First-principles data

At the HSE06 ΔSCF on r2SCAN+rVV10 geometries level, a C atom (in a molecule with no bond to the surface; bonded to 3 H and C; one of 2 alike) of intact adsorbed iPrOH on α-quartz SiO2(0001) with 9.7 geminal silanols per nm² (coverage 0.70 per nm²) (remark: not checked against measurements) shows a core-level C 1s binding-energy shift relative to C bonded to 3 H and C in gaseous iPrOH, a mean over 2 such atoms of -0.33 eV. According to PBEsol on HSE06 geometries, the La_Hf–Cu_i center in monoclinic hafnium dioxide [P21/c] (charge -1, spin 1/2, about C1 symmetry, nucleus: Cu with 3 O at 1.94 to 2.23 Å and 4 Hf at 2.59 to 2.77 Å, part of the defect and with the most spin) (remark: transition-metal guests' couplings missed their lab check; this charge is never the stable one; much of the isotropic part may be the PAW potential's error; the orbital term is left out, and may be large) has a ⁶³Cu isotropic hyperfine constant of 1793 MHz.